Crystal; Space group; Functional; Result
trigonal cesium magnesium chromium chloride (CsMgCrCl6); P312, #149; r2SCAN+U+rVV10; "Mg quadrupolar coupling constant CQ (absolute value) 0.966 MHz; max. NQR freq. (Mg) 0.290 MHz; electric field gradient Vzz at Cr 0.093 ×10²¹ V/m²; asymmetry parameter η of the Cr EFG tensor 0.00; Cr quadrupolar coupling constant CQ (absolute value) 0.339 MHz; max. NQR freq. (Cr) 0.169 MHz"
orthorhombic intermetallic La3NiRu; Pmmn, #59; DFT (r2SCAN); "Ru quadrupolar coupling constant CQ (absolute value) 46.4 MHz; max. NQR freq. (Ru) 13.8 MHz"
tetragonal intermetallic VCoPd6; P4/mmm, #123; DFT (r2SCAN); "Co quadrupolar coupling constant CQ (absolute value) 47.9 MHz; max. NQR freq. (Co) 10.3 MHz"
ZnNi3O7; R-3; r2SCAN+U; "Ni quadrupolar coupling constant CQ (absolute value) 5.40 MHz; max. NQR freq. (Ni) 2.82 MHz"
tetragonal intermetallic Ta2Ni9Zn; P4/mmm, #123; DFT (r2SCAN); "Zn quadrupolar coupling constant CQ (absolute value) 1.17 MHz; max. NQR freq. (Zn) 0.352 MHz"
ZrTaSe4; P2/m; r2SCAN+rVV10; "Ta quadrupolar coupling constant CQ (absolute value) 1119 MHz; max. NQR freq. (Ta) 237 MHz"
tetragonal GaAg2BSe4; I-4, #82; DFT (r2SCAN); "B quadrupolar coupling constant CQ (absolute value) 0.024 MHz; max. NQR freq. (B) 0.012 MHz; electric field gradient Vzz at Se -22.4 ×10²¹ V/m²; asymmetry parameter η of the Se EFG tensor 0.92"
rhombohedral thallium silver scandium fluoride (TlAg2ScF6); R-3, #148; DFT (r2SCAN); "Sc quadrupolar coupling constant CQ (absolute value) 2.45 MHz; max. NQR freq. (Sc) 0.525 MHz; electric field gradient Vzz at F 3.46 ×10²¹ V/m²; asymmetry parameter η of the F EFG tensor 0.40"
monoclinic strontium scandium fluoride (SrSc2F8); C2/m, #12; DFT (r2SCAN); "Sc quadrupolar coupling constant CQ (absolute value) 9.17 MHz; max. NQR freq. (Sc) 1.96 MHz"
hexagonal intermetallic LaPt2In; P63/mmc, #194; DFT (r2SCAN); "In quadrupolar coupling constant CQ (absolute value) 311 MHz; max. NQR freq. (In) 51.8 MHz"
TaIrGa; P-62m; DFT (r2SCAN); "Ga quadrupolar coupling constant CQ (absolute value) 25.0 MHz; max. NQR freq. (Ga) 12.7 MHz"
La2Cu4GaSn3; P-4m2; DFT (r2SCAN); "Ga quadrupolar coupling constant CQ (absolute value) 30.4 MHz; max. NQR freq. (Ga) 15.2 MHz"